O vacancy in amorphous In–Sn–O with a cation ratio In:Sn of 9:1; HSE06 (relaxed in HSE06) (remark: a learned potential made the glass; probably too shallow; leaves out levels buried in the valence band; some of its traps are shallow in r2SCAN, and may ionise in a larger cell); site-to-site standard deviation of the filled Kohn-Sham defect level, q = 0 0.27 eV